the gas-phase protolysis SiH3N(CH3)2 + H2O2 → SiH3OOH + HN(CH3)2 | transition-state theory with Eckart tunneling on ωB97M-V//ωB97X-D3(BJ) (remark: this method missed its lab check on rates) | log10 of the bimolecular rate constant in cm³/(molecule·s) at 100 °C (high-pressure limit): -20.5 | log10 of the bimolecular rate constant in cm³/(molecule·s) at 200 °C (high-pressure limit): -19.2 | log10 of the bimolecular rate constant in cm³/(molecule·s) at 300 °C (high-pressure limit): -18.4 | log10 of the bimolecular rate constant in cm³/(molecule·s) at 400 °C (high-pressure limit): -17.7
(101)-oriented α-cristobalite SiO₂ with a single-silanol surface concentration of 4.9 × 10¹⁴ cm⁻², O atom (in C3H8O3V; bonded to C and V) of the adsorbed product of the step O-VO(OiPr)2* + H2O → O-VO(OH)(OiPr)* + iPrOH (earlier: VO(OiPr)3 binds at O-H and loses OiPr as iPrOH), at a coverage of 0.61/nm² | r2SCAN on r2SCAN+rVV10 geometries (remark: the product may have lower forms) | ground-state Bader charge of O: -1.01 e | Bader atomic charge q(O) in the core-hole final state, hole charge counted: -0.63 e | Bader electrons gained by the adsorbate upon core-hole creation (overestimates the charge transfer): 0.20
H₂_ads → 2 H_ads on Ru(0001) (NH precoverage = 9.8 nm⁻²), 1.02 nm² surface supercell | RPBE//rev-vdW-DF2 (remark: the layer rearranges into a higher form than its reference, and a lower one may exist; getting through the layer probably has a higher barrier; it binds differently on the clean surface) | change in transition-state energy from the clean surface, with both energies relative to the gas: 0.70 eV
five-coordinate site of α-AlF₃(011̄2), ligand transfer F* + SiBr4 → Br* + SiFBr3, which hands Br to a top Al atom (originally bonded to 5 F), surface unit cell of 1.92 nm² | ωB97M-V//r2SCAN+rVV10 (remark: r2SCAN+rVV10 missed its lab check on barriers; a more strongly bound state lies off this path; the ligand ends on another atom) | overall energy barrier, desorption included (largest energy rise from any state to any later state): 0.49 eV
hexagonal Ti₃SiC₂ (titanium carbosilicide) [P6₃/mmc], vacancy-mediated migration of Na, substitutional on the Si site, paired with V_Si | RPBE on r2SCAN geometries (remark: the same calculation in r2SCAN missed its lab check; diffusion in real samples may be far faster) | equilibrium-vacancy diffusion activation energy with μ_Si set to bulk Si: 2.83 eV
adsorbed Rh atom on P-covered Rh(111) (P coverage 6.0 nm⁻²), 1.01 nm² surface supercell | optB88-vdW//rev-vdW-DF2 (remark: the same calculation in rev-vdW-DF2 missed its lab check on clean surfaces; the surface itself rearranges) | formation energy against Rh(s): 0.19 eV | adsorption energy difference from the bare surface (positive if weaker): -1.28 eV
amorphous In-Ga-Zn oxide (In:Ga:Zn = 3:1:1), O atom (bonded to 2 In and 1 Ga; 3.86 Å from the defect) at interstitial H (charge +1; as a hydroxyl; nearest metals In at 2.4 Å, Zn at 2.6 Å, In at 2.6 Å, In at 2.9 Å and Ga at 3.0 Å) | DFT (r2SCAN) (remark: such values missed their lab check; a learned potential made the glass) | electric quadrupole coupling constant C_Q of the O-17 nucleus: 4.31 MHz | asymmetry parameter η of the electric field gradient tensor: 0.85
monolayer MoS2, with one top S in 16 missing, etch step ClF3(g) → ClF2 (near the surface, with no covalent bond to it) + F (on 3 Mo), where the ClF2 is held as an anion (ClF3 breaking its Cl-F bond), 1.40 nm² cell | r2SCAN+rVV10 (remark: its k-points omit Γ, so the gap may be too wide) | highest occupied level of the slab relative to the vacuum level before reaction: -6.07 eV | vacuum-aligned LUMO level of the starting slab: -4.85 eV
OH-terminated bixbyite In₂O₃(111) with a bridging OH density of 3.4 nm⁻², O atom (in C2H3O2; bonded to C, and to In of the surface) of reacted acetic acid (split into C2H3O2 (on In) and H (on O)), at a coverage of 0.56/nm² | HSE06 ΔSCF on r2SCAN+rVV10 geometries (remark: other products may be lower) | binding energy E_b of the oxygen 1s level with respect to the vacuum level of the surface without adsorbates (calibrated to one measured line): 536.11 eV | ΔE_B(O 1s) relative to the substrate line: 2.29 eV
diamond-cubic Ge [Fd-3m], Co on Ge's site, at the measured lattice, charge 0, spin 1/2, about C3v symmetry, nucleus: Ge with 4 Ge at 2.45 Å, 6.18 Å from the atom with the most spin, mean of 3 alike | r2SCAN on HSE06 geometries (remark: may be spin-contaminated; the isotropic part lacks core polarization) | isotropic component of the germanium-73 hyperfine tensor: -8.64 MHz | b(⁷³Ge) (hyperfine tensor with A∥ = a + 2b): 0.30 MHz
one F atom replacing one O atom in amorphous Ga-Zn oxide (Ga:Zn atomic ratio 1:1), where the host O had one 1.79 Å bond to Ga and two bonds to Zn of 1.90 and 1.95 Å | HSE06 (relaxed in HSE06) (remark: a learned potential made the glass; not checked against measurements; one site in one model) | Fermi level, counted upwards from the conduction band minimum, at which the ion takes two electrons and parts into a neutral O vacancy and a distant ion (charge +1): -0.18 eV
single Cl adatom on uncoated NiAl(110) | RPBE (remark: not checked against measurements) | adsorption energy relative to the free atom (negative = bound): -2.818 eV
HI(ads) on (CH₃)₃CN-precovered Mo(110) with a (CH₃)₃CN areal density of 2.9 × 10^14 cm⁻², 1.75 nm² surface supercell | optB88-vdW//rev-vdW-DF2 (remark: the same calculation in rev-vdW-DF2 missed its lab check on clean surfaces; an adsorbed state may be short-lived; the clean surface's cell may differ in width) | adsorption energy difference from the bare surface (positive if weaker): 0.25 eV
HfO2/SiO2 on Si(110), O atom (bonded to 1 Si at 1.64 Å and 2 Hf at 2.14 to 2.20 Å; 2.4 Å from the defect's centre; 0.6 Å into the amorphous SiO2 from the SiO2/HfO2 interface nearest the channel's upper face) at an O vacancy (charge 0; 1.5 Å into the amorphous HfO2 from the SiO2/HfO2 interface nearest the channel's upper face) in a stack | r2SCAN ΔSCF on HSE06 geometries (remark: atoms' shifts narrowly missed their lab check; one small model of the interface) | O 1s binding energy shift with respect to the same atom without the defect: 0.30 eV
ZrF₄ (β polymorph), (100) surface, ligand transfer F* + SiFCl3 → Cl* + SiF2Cl2, which hands Cl to a top Zr atom (originally bonded to 6 F), surface unit cell of 1.54 nm² | r2SCAN+rVV10 | Bader charge of the reacting F atom in the activated complex: -0.85 e | Bader charge of the reacting Si atom in the activated complex: 3.16 e | Bader charge of the reacting Cl atom in the activated complex: -0.67 e
a-GaZnO (Ga:Zn = 2:1), O atom (bonded to 3 Ga at 1.89 to 2.08 Å), melt-quench model no. 7, without defects | DFT (r2SCAN) (remark: such values missed their lab check; a learned potential made the glass) | electric quadrupole coupling constant C_Q of the O-17 nucleus: 5.30 MHz | asymmetry parameter η of the electric field gradient tensor: 0.87
adsorbed SF₄ on a bare monoclinic HfO₂ (1̄11) surface, molecularly adsorbed at 0.76 per nm² | rev-vdW-DF2//r2SCAN+rVV10 (remark: not checked against measurements; at best metastable, as a reacted form is lower in r2SCAN+rVV10) | adsorption energy (negative if bound): -0.81 eV
gas-phase protolysis Zr(N(CH₃)₂)4 + N₂H₄ → Zr(N(CH₃)₂)3(NH₂NH) + HN(CH₃)₂ | PW6B95-D3(BJ)//ωB97X-D3(BJ) (remark: the same calculation in ωB97M-V missed its lab check on activation energies) | enthalpic barrier at 298 K from infinitely separated reactants along the singlet reaction path: -16.7 kJ/mol
extra W atom in organosilicate glass (SiCOH) with CH₂ as a quarter of its bridges, charge state +1, averaged over cells | DD-PBE0 on r2SCAN geometries (remark: not checked against measurements; the glass is a bond-switching model; a lower path may be missing; charge or spin leaves the guest in some cells; an electronic state is unsure; a saddle is unconfirmed) | E_m for migration 10 Å away from the lowest-energy site: 4.18 eV
wurtzite GaN [P63mc], In on Ga's site next to Zn on Ga's site, charge 0, spin 1/2, about Cs symmetry, nucleus: Ga with 4 N at 1.93 to 1.96 Å, 5.04 Å from the atom with the most spin, mean of 2 alike | r2SCAN on HSE06 geometries (remark: the isotropic part lacks core polarization; in a test radical the isotropic part was over 25% off the all-electron value) | Fermi contact term for ⁶⁹Ga: -17.6 MHz | axial hyperfine coupling constant b of ⁶⁹Ga (with A∥ = a + 2b): 2.25 MHz
α-In₂Se₃-type monolayer Al₂SeTe₂ (Te-Al-Se-Al-Te, bottom to top), fixed-lattice uniform reversal | r2SCAN+rVV10 (remark: not checked against measurements) | ferroelectric switching barrier: 114.87 meV per 5-atom cell
CH₂* on CoSi₂(111) (Si-terminated) with 5.4 N per nm² pre-adsorbed, 1.12 nm² surface supercell | r2SCAN+rVV10//rev-vdW-DF2 (remark: the same calculation in rev-vdW-DF2 missed its lab check on clean surfaces; the surface itself rearranges; the layer rearranges into a lower form than its reference; may include a further rebuilding of the surface; the layer is metastable) | formation energy relative to CH₄(g) and H₂(g): 0.78 eV | adsorption energy difference from the bare surface (positive if weaker): 0.02 eV
cubic GaSb (gallium(III) antimonide) [F4̄3m], pure shear stress on the (111) plane in the [1̄1̄2] direction | RPBE (remark: not checked against measurements) | critical engineering shear strain at the stress peak: 26.2 %
one sulfur atom incorporated on the nickel sublattice of NiSi at 1.6 Å below the Ni/Si-terminated (010) face, b < a < c setting | rev-vdW-DF2 (remark: metastable, as the impurity lies over 1 eV lower away from the site) | height h of S above the top atoms of the bare surface: -1.12 Å | displacement Δr of S from its nominal lattice site: 0.78 Å | nearest-neighbor S–Ni distance: 2.26 Å | nearest-neighbor S–Si distance: 2.26 Å | S Bader charge: -1.09 e | maximum displacement of the host atoms: 0.76 Å
a-GaZnO (Ga:Zn = 5:1), O atom (bonded to 2 Ga and 1 Zn at 1.80 to 1.92 Å), melt-quench model no. 3, without defects | HSE06 on r2SCAN geometries (remark: such values missed their lab check; a learned potential made the glass) | electric quadrupole coupling constant C_Q of the O-17 nucleus: 5.50 MHz
bare Co(0001), surface Co atom (bonded to 9 Co, and to I of the adsorbate; 0.1 Å above the adsorbate-free surface's top heavy atom; one of 4 alike) beside intact adsorbed SiH2I2, coverage 1.19 per nm² | PBEsol ΔSCF on r2SCAN+rVV10 geometries (remark: its lab check passed, but had no case like this; its calibration, in a metal, may not carry over; at best metastable, as a reacted form is lower; about the mean of a spin-split line) | BE(Co 2p3/2) relative to the Fermi edge with single-line experimental calibration: 778.16 eV
a-GeSe, one H2 molecule | transition-state theory on rev-vdW-DF2 on r2SCAN+rVV10 geometries (remark: not checked against measurements; a learned potential made the glass; uncertain by an order of magnitude or more; a real film may be far more permeable; in some cells the top is approximate, as no saddle converged, or a lower path may be missing) | log10 permeability in mol/(m s Pa) at 25 °C (dilute-gas limit, median of 5 cells): -27.0 | log10 permeability in mol/(m s Pa) at 200 °C (dilute-gas limit, median of 5 cells): -21.7 | log10 permeability in mol/(m s Pa) at 400 °C (dilute-gas limit, median of 5 cells): -19.0
RuTi [Pm-3m], N migration by the interstitial mechanism | PBEsol + harmonic transition-state theory on rescaled r2SCAN geometries and vibrations (remark: not checked against measurements) | common logarithm of the diffusion constant in m² s⁻¹ at 100 °C: -32.4 | common logarithm of the diffusion constant in m² s⁻¹ at 400 °C: -20.9 | common logarithm of the diffusion constant in m² s⁻¹ at 800 °C: -15.5 | activation energy for diffusion from the Arrhenius slope at 400 °C: 1.92 eV | base-10 logarithm of the Arrhenius prefactor for diffusion in m²/s at 400 °C: -6.5
amorphous InGaZnO4 of low density (5.53 g/cm³), O atom (neighbours Zn at 1.93 Å (which has 5 O), Zn at 1.95 Å (5 O), Ga at 1.98 Å (5 O), Zn at 2.36 Å (5 O)), defect-free, quenched sample 5, 1 eV broadening, energy scale calibrated to ZnO's measured peak | r2SCAN with a full core hole (remark: such values missed their lab check; a learned potential made the glass) | onset energy of the oxygen K-edge NEXAFS spectrum at the 0.25 Mb level: 531.84 eV | centre of gravity of the oxygen K-edge X-ray absorption spectrum over 528–548 eV: 538.82 eV | 1st peak energy in O K-XANES (of 3 peaks): 533.9 eV | E_peak (O K-edge XAS, 2nd of 3 peaks): 539.1 eV | energy position of peak 3 of 3 in the O K-edge absorption spectrum: 542.2 eV
single Ge adatom on uncoated MgO(100) | HSE06//r2SCAN+rVV10 (remark: the same calculation in r2SCAN+rVV10 missed its lab check on barriers; assumes that the spin changes freely along the path) | E_d (hopping, easiest direction): 0.737 eV
amorphous 2:1:3 indium-gallium-zinc oxide, Zn atom (bonded to 4 O; 3.69 Å from the defect) at interstitial H (charge -1; as H on metal; nearest metals In at 1.9 Å, In at 2.5 Å, In at 2.5 Å, Zn at 2.5 Å and Ga at 2.7 Å) | LAK on r2SCAN geometries (remark: such values missed their lab check; a learned potential made the glass; usually not the lowest form at this charge; the sign means little, as η is near 1) | ⁶⁷Zn quadrupolar coupling constant C_Q: -22.3 MHz
a-SiO₂ with OH:Si = 1:6 (Si₃₆O₇₅H₆ cell), one Cl2 molecule, at rest in the lowest-energy site of one cell, centered 2.83 Å from the nearest atom of the pristine glass, shortest contact Cl–O 2.58 Å | r2SCAN+rVV10 (remark: the glass is a bond-switching model) | atoms-in-molecules (AIM) net molecular charge: -0.04 e | molecular bond length: 1.998 Å | largest atomic displacement u_max (glass atoms only): 0.17 Å | glass strain energy: 0.09 eV